{"formula": "S₅Te₂Zn₇", "sg": "R3m", "xc": "PET-MAD-S 1.6 (machine-learned potential)", "elastic tensor component C44 [GPa]": 27.18, "ν_H": 0.292, "longitudinal sound speed in the polycrystalline material [km s⁻¹]": 4.753, "polycrystalline shear wave velocity [km s⁻¹]": 2.578, "Debye temperature derived from elastic moduli [K]": 305.6}
{"formula": "ordered Mg₀.₆Hg₀.₄Te", "sg": "R3m", "xc": "PET-MAD-S 1.6 (machine-learned potential)", "elastic tensor component C44 [GPa]": 9.75, "ν_H": 0.365, "longitudinal sound speed in the polycrystalline material [km s⁻¹]": 3.093, "polycrystalline shear wave velocity [km s⁻¹]": 1.427, "Debye temperature derived from elastic moduli [K]": 147.0}
{"formula": "Ag₃Ni₂Zr", "sg": "P6/mmm", "xc": "PET-OMat-S (machine-learned potential)", "elastic tensor component C44 [GPa]": 43.77, "ν_H": 0.338, "longitudinal sound speed in the polycrystalline material [km s⁻¹]": 4.530, "polycrystalline shear wave velocity [km s⁻¹]": 2.240, "Debye temperature derived from elastic moduli [K]": 291.7}
{"formula": "ZrCu2Sn", "sg": "Fm-3m", "xc": "HSE06", "elastic tensor component C44 [GPa]": 47.54, "ν_H": 0.369, "longitudinal sound speed in the polycrystalline material [km s⁻¹]": 4.485, "polycrystalline shear wave velocity [km s⁻¹]": 2.046, "Debye temperature derived from elastic moduli [K]": 269.4}
{"formula": "LiHf2Ti", "sg": "P4/mmm", "xc": "MACE-MPA-0 (machine-learned potential)", "elastic tensor component C44 [GPa]": 41.49, "ν_H": 0.300, "longitudinal sound speed in the polycrystalline material [km s⁻¹]": 3.487, "polycrystalline shear wave velocity [km s⁻¹]": 1.863, "Debye temperature derived from elastic moduli [K]": 227.4}
{"formula": "CdK₄P₂", "sg": "R3̄m", "xc": "PET-OMAD-S (machine-learned potential)", "elastic tensor component C44 [GPa]": 4.89, "ν_H": 0.294, "longitudinal sound speed in the polycrystalline material [km s⁻¹]": 3.460, "polycrystalline shear wave velocity [km s⁻¹]": 1.868, "Debye temperature derived from elastic moduli [K]": 189.8}
{"formula": "ordered Cd₀.₇₅Zn₀.₂₅Te", "sg": "R3m", "xc": "Stillinger-Weber (force field)", "elastic tensor component C44 [GPa]": 17.05, "ν_H": 0.309, "longitudinal sound speed in the polycrystalline material [km s⁻¹]": 3.520, "polycrystalline shear wave velocity [km s⁻¹]": 1.851, "Debye temperature derived from elastic moduli [K]": 193.2}
{"formula": "HfTaGaC", "sg": "P-3m1", "xc": "PET-OMAD-S (machine-learned potential)", "elastic tensor component C44 [GPa]": 119.8, "ν_H": 0.242, "longitudinal sound speed in the polycrystalline material [km s⁻¹]": 4.846, "polycrystalline shear wave velocity [km s⁻¹]": 2.828, "Debye temperature derived from elastic moduli [K]": 379.3}
{"formula": "Ca3Sb2S4Te2", "sg": "R-3m", "xc": "MACE-MPA-0+D3(BJ) (machine-learned potential)", "elastic tensor component C44 [GPa]": 30.04, "ν_H": 0.252}
{"formula": "B₂C₂Sr", "sg": "I4/mcm", "xc": "PET-OMAD-S (machine-learned potential)", "elastic tensor component C44 [GPa]": 57.02, "ν_H": 0.215, "longitudinal sound speed in the polycrystalline material [km s⁻¹]": 8.230, "polycrystalline shear wave velocity [km s⁻¹]": 4.961, "Debye temperature derived from elastic moduli [K]": 721.8}
{"formula": "Sn8CSi", "sg": "I-4", "xc": "PET-OMAD-S (machine-learned potential)", "elastic tensor component C44 [GPa]": 28.37, "ν_H": 0.314, "longitudinal sound speed in the polycrystalline material [km s⁻¹]": 3.766, "polycrystalline shear wave velocity [km s⁻¹]": 1.959, "Debye temperature derived from elastic moduli [K]": 214.0}
{"formula": "AgGaSn2", "sg": "P4/mmm", "xc": "PET-OMat-S (machine-learned potential)", "elastic tensor component C44 [GPa]": 12.84, "ν_H": 0.382, "longitudinal sound speed in the polycrystalline material [km s⁻¹]": 3.057, "polycrystalline shear wave velocity [km s⁻¹]": 1.338, "Debye temperature derived from elastic moduli [K]": 158.2}
{"formula": "Al₅As₂N₂P", "sg": "R3m", "xc": "PET-OMat-S (machine-learned potential)", "elastic tensor component C44 [GPa]": 34.23, "ν_H": 0.317, "empirical Vickers hardness estimate [GPa]": 5.604, "longitudinal sound speed in the polycrystalline material [km s⁻¹]": 6.475, "polycrystalline shear wave velocity [km s⁻¹]": 3.354, "Debye temperature derived from elastic moduli [K]": 432.2}
{"formula": "Sn2GeSi", "sg": "R3m", "xc": "PBEsol", "elastic tensor component C44 [GPa]": 30.62, "ν_H": 0.253, "empirical Vickers hardness estimate [GPa]": 5.098, "longitudinal sound speed in the polycrystalline material [km s⁻¹]": 4.484, "polycrystalline shear wave velocity [km s⁻¹]": 2.580, "Debye temperature derived from elastic moduli [K]": 282.0}
{"formula": "AgAuSr₂", "sg": "P4/mmm", "xc": "PET-OMAD-S (machine-learned potential)", "elastic tensor component C44 [GPa]": 18.82, "ν_H": 0.289, "longitudinal sound speed in the polycrystalline material [km s⁻¹]": 2.905, "polycrystalline shear wave velocity [km s⁻¹]": 1.583, "Debye temperature derived from elastic moduli [K]": 174.3}
{"formula": "Ag₂BaMgSi", "sg": "I4̄m2", "xc": "PET-MAD-S 1.6 (machine-learned potential)", "elastic tensor component C44 [GPa]": 26.24, "ν_H": 0.311, "longitudinal sound speed in the polycrystalline material [km s⁻¹]": 3.836, "polycrystalline shear wave velocity [km s⁻¹]": 2.010, "Debye temperature derived from elastic moduli [K]": 233.0}
{"formula": "SrRuIrAs2", "sg": "I-4m2", "xc": "PET-OMAD-S (machine-learned potential)", "elastic tensor component C44 [GPa]": 17.19, "ν_H": 0.314, "longitudinal sound speed in the polycrystalline material [km s⁻¹]": 3.695, "polycrystalline shear wave velocity [km s⁻¹]": 1.925, "Debye temperature derived from elastic moduli [K]": 238.0}
{"formula": "ordered ZnS₀.₂Se₀.₈", "sg": "I4̄", "xc": "PET-OMat-S (machine-learned potential)", "elastic tensor component C44 [GPa]": 39.20, "ν_H": 0.288, "longitudinal sound speed in the polycrystalline material [km s⁻¹]": 4.442, "polycrystalline shear wave velocity [km s⁻¹]": 2.425, "Debye temperature derived from elastic moduli [K]": 283.6}
{"formula": "IrLiSnZr", "sg": "F4̄3m", "xc": "PBEsol", "elastic tensor component C44 [GPa]": 104.6, "ν_H": 0.279, "longitudinal sound speed in the polycrystalline material [km s⁻¹]": 4.992, "polycrystalline shear wave velocity [km s⁻¹]": 2.763, "Debye temperature derived from elastic moduli [K]": 359.8}
{"formula": "LiMoO₄Rb", "sg": "I4̄", "xc": "PET-OMat-S+D3(BJ) (machine-learned potential)", "elastic tensor component C44 [GPa]": 8.15, "ν_H": 0.271, "longitudinal sound speed in the polycrystalline material [km s⁻¹]": 3.461, "polycrystalline shear wave velocity [km s⁻¹]": 1.940, "Debye temperature derived from elastic moduli [K]": 243.5}
{"formula": "HK₂RbTe", "sg": "P4/mmm", "xc": "MACE-MPA-0 (machine-learned potential)", "elastic tensor component C44 [GPa]": 9.12, "ν_H": 0.211, "longitudinal sound speed in the polycrystalline material [km s⁻¹]": 3.402, "polycrystalline shear wave velocity [km s⁻¹]": 2.058, "Debye temperature derived from elastic moduli [K]": 213.2}
{"formula": "AlRuW₂", "sg": "I4/mmm", "xc": "SevenNet-l3i5 (machine-learned potential)", "remark": "doubtful: the cell is unstable against strain in DFT", "elastic tensor component C44 [GPa]": 87.19, "ν_H": 0.422}
{"formula": "As₂H₂O₆Ti", "sg": "P3̄", "xc": "SevenNet-0+D3(BJ) (machine-learned potential)", "elastic tensor component C44 [GPa]": 17.94, "ν_H": 0.083}
{"formula": "AlNiSb", "sg": "F4̄3m", "xc": "HISS", "elastic tensor component C44 [GPa]": 59.33, "ν_H": 0.317, "longitudinal sound speed in the polycrystalline material [km s⁻¹]": 5.317, "polycrystalline shear wave velocity [km s⁻¹]": 2.755, "Debye temperature derived from elastic moduli [K]": 358.5}
{"formula": "InNZn₂", "sg": "R3̄m", "xc": "SevenNet-l3i5 (machine-learned potential)", "elastic tensor component C44 [GPa]": 4.93, "ν_H": 0.408, "longitudinal sound speed in the polycrystalline material [km s⁻¹]": 3.370, "polycrystalline shear wave velocity [km s⁻¹]": 1.330, "Debye temperature derived from elastic moduli [K]": 177.9}
{"formula": "Bi₂Ga₄SeSn", "sg": "I4̄2m", "xc": "PBEsol", "elastic tensor component C44 [GPa]": 27.64, "ν_H": 0.287, "longitudinal sound speed in the polycrystalline material [km s⁻¹]": 3.389, "polycrystalline shear wave velocity [km s⁻¹]": 1.853, "Debye temperature derived from elastic moduli [K]": 199.9}
{"formula": "AgAl₃Ti₂", "sg": "P3m1", "xc": "PET-OMat-S (machine-learned potential)", "elastic tensor component C44 [GPa]": 29.44, "ν_H": 0.344, "longitudinal sound speed in the polycrystalline material [km s⁻¹]": 5.382, "polycrystalline shear wave velocity [km s⁻¹]": 2.627, "Debye temperature derived from elastic moduli [K]": 341.8}
{"formula": "AlLaZn₃", "sg": "I4mm", "xc": "MACE-MPA-0 (machine-learned potential)", "elastic tensor component C44 [GPa]": 44.80, "ν_H": 0.282, "longitudinal sound speed in the polycrystalline material [km s⁻¹]": 4.368, "polycrystalline shear wave velocity [km s⁻¹]": 2.408, "Debye temperature derived from elastic moduli [K]": 292.8}
{"formula": "PdAu2Sn4", "sg": "R-3m", "xc": "SevenNet-0 (machine-learned potential)", "remark": "doubtful: it relaxed to a cell whose proportions differ from the given one's by over 8%", "elastic tensor component C44 [GPa]": 12.34, "ν_H": 0.439, "longitudinal sound speed in the polycrystalline material [km s⁻¹]": 2.789, "polycrystalline shear wave velocity [km s⁻¹]": 0.920, "Debye temperature derived from elastic moduli [K]": 108.2}
{"formula": "Al₄In₂N₃Sb₃", "sg": "P3m1", "xc": "MACE-MPA-0 (machine-learned potential)", "remark": "doubtful: it relaxed to a cell whose proportions differ from the given one's by over 8%", "elastic tensor component C44 [GPa]": 19.79, "ν_H": 0.378, "longitudinal sound speed in the polycrystalline material [km s⁻¹]": 3.981, "polycrystalline shear wave velocity [km s⁻¹]": 1.762, "Debye temperature derived from elastic moduli [K]": 215.7}
{"formula": "Pt₅W", "sg": "R32", "xc": "SevenNet-0 (machine-learned potential)", "elastic tensor component C44 [GPa]": 49.44, "ν_H": 0.402, "longitudinal sound speed in the polycrystalline material [km s⁻¹]": 4.091, "polycrystalline shear wave velocity [km s⁻¹]": 1.658, "Debye temperature derived from elastic moduli [K]": 223.2}
{"formula": "Ru₃Ta₅", "sg": "P4/mmm", "xc": "MACE-MPA-0 (machine-learned potential)", "remark": "doubtful: the cell is unstable against strain in DFT", "elastic tensor component C44 [GPa]": 85.23, "ν_H": 0.386, "longitudinal sound speed in the polycrystalline material [km s⁻¹]": 4.751, "polycrystalline shear wave velocity [km s⁻¹]": 2.045, "Debye temperature derived from elastic moduli [K]": 270.6}